{"formula": "K2MnF4 (potassium manganese fluoride)", "sg": "Fmmm", "case": "on the lattice of Rb2MnF4", "xc": "DFT (PBEsol)", "remark": "doubtful", "reciprocal of the direction-averaged inverse hole effective mass [mₑ]": 6.249}
{"formula": "K5PdAgO2 (potassium palladium silver oxide)", "sg": "P4/mmm", "xc": "hybrid DFT (HSE06)", "formation energy [eV per atom]": -0.67}
{"formula": "Ni5GaP", "sg": "P4/mmm", "case": "+1.6% biaxial strain in the (100) plane", "xc": "DFT (r2SCAN)", "cell length c [Å]": 6.258, "ρ [g cm⁻³]": 8.180, "average nearest-neighbor distance ⟨d_NN⟩ [Å]": 2.306, "shortest P–X distance (X in the first shell) [Å]": 2.204, "longest P bond length in the first coordination shell [Å]": 2.243, "perpendicular strain ε_⊥ along the (100) normal [%]": -1.587}
{"formula": "ZnHfN2 (zinc hafnium nitride)", "sg": "I4_1/amd", "xc": "hybrid DFT (HSE06)", "photon energy at which the absorption coefficient reaches 10 μm⁻¹ [eV]": 3.913, "reflectivity at 589 nm [%]": 23.64, "refractive index at 589 nm": 2.892, "Im(ñ) at 589 nm": 0.000, "refractive index at 193 nm": 2.393, "Im(ñ) at 193 nm": 2.006}
{"formula": "Ru3RhCo3", "sg": "R3m", "xc": "DFT (PBEsol)", "V/N [Å^3/atom]": 12.2}
{"formula": "Ga2AlB2P5", "sg": "R3m", "case": "R3m order with 36% unlike pairs", "xc": "hybrid DFT (HSE06)", "remark": "doubtful: it includes the strain energy of another functional's geometry", "relative energy vs. the R3m ordering with 14% heteroatomic pairs [meV per atom]": 5.263}
{"formula": "Nb2MoO6 (niobium molybdenum oxide)", "sg": "P-31m", "case": "P-31m order with 67% unlike pairs", "xc": "optB88-vdW", "density of states within about 0.4 eV of the Fermi energy [states/eV per atom]": 0.699}
{"formula": "Ni9ZnP2 (nickel zinc phosphide)", "sg": "P4/mmm", "xc": "SevenNet-0 (machine-learned potential)", "remark": "without LO-TO splitting", "top zone-centre optical mode [cm^-1]": 289}
{"formula": "μ-Co7Nb6", "case": "-1% uniaxial strain along [0001]", "xc": "DFT (PBEsol)", "V/N [Å^3/atom]": 13.1}
{"formula": "Ti-Ni-Sn-Ga compound Ti2Ni4SnGa", "sg": "P4/mmm", "xc": "hybrid DFT (HSE06)", "lowest optical phonon frequency at Γ (imaginary shown as negative) [cm^-1]": 79.77}
{"formula": "TiGe (titanium germanide)", "sg": "Cmmm", "xc": "DFT (r2SCAN)", "V/N [Å^3/atom]": 16.0}
{"formula": "MoWCo4Ni2", "sg": "Cmmm", "case": "+1.2% biaxial strain in the (010) plane", "xc": "DFT (r2SCAN)", "density of states within about 0.2 eV of the Fermi energy [states/eV per atom]": 1.099, "E_strained − E_unstrained [meV per atom]": 3.638, "avg. in-plane stress (+ = tension) [GPa]": 3.962}
{"formula": "MgNi2O3 (magnesium nickel oxide)", "sg": "Cmmm", "xc": "PET-OMat-S (machine-learned potential)", "V/N [Å^3/atom]": 10.6}
{"formula": "2H-TaSe2", "sg": "P63/mmc", "case": "-2% uniaxial strain along [11-20]", "xc": "rVV10", "computed band gap E_g [eV]": 0.00, "observed": "unstrained TaSe2 (2H, P63/mmc): band gap = 0 eV (a metal, no gap)"}
{"formula": "BaAg2GaSe4 (barium silver gallium selenide)", "sg": "I-42m", "xc": "MS0", "V/N [Å^3/atom]": 26.2}
{"formula": "IrN2", "sg": "P21/c", "xc": "CHGNet 0.3.0 (machine-learned potential)", "remark": "doubtful", "V/N [Å^3/atom]": 9.3}